Computed values

Crystal	Symmetry	Method	Remark	Result	experiment
tetragonal YZrAg4 intermetallic	P4/mmm, No. 123	r2SCAN	-	formation energy -0.18 eV atom⁻¹	-
NaCl-type LaS	-	r2SCAN+rVV10	metallic, and in good metals electrons carry most of the heat	κe at 300 K (Wiedemann–Franz, r2SCAN) 43 W/(m·K); Pugh ratio (K/G) 2.08; longitudinal wave velocity 5.06 km s⁻¹; sound velocity vT (shear mode) 2.74 km s⁻¹; average elastic wave velocity vm 3.06 km s⁻¹; TD 311 K; minimum lattice thermal conductivity 0.68 W/(m·K)	Debye temperature 276 K (NaCl type, calorimetric, from specific heat at helium temperatures)